DFT results

Crystal	Symmetry	System	Functional	Remark	Result
HgTe	P6<sub>3</sub>/mmc	under an applied pressure of 0.5 GPa	HSE	doubtful: it relaxed to a cell whose proportions differ from the given one's by over 8%	DOS near E<sub>F</sub> (about ±0.2 eV) 0.221 states/eV per atom; mean Fermi velocity ⟨v<sub>F</sub>⟩ 1.816 10⁵ m/s
Cr<sub>4</sub>GeC<sub>2</sub>As	P-6m2	-	r²SCAN	-	DOS near E<sub>F</sub> (about ±0.2 eV) 0.640 states/eV per atom; spin polarization around the Fermi energy 25.73 %; maximum spin magnetic moment on a single atom 2.232 μ_B
HgPbSe<sub>2</sub>	P4/mmm	at the lattice parameters of PbHgTe<sub>2</sub>	r²SCAN	-	DOS near E<sub>F</sub> (about ±0.2 eV) 0.527 states/eV per atom
HfZrSiSe6	P3m1	-	LAK	-	DOS near E<sub>F</sub> (about ±0.2 eV) 0.415 states/eV per atom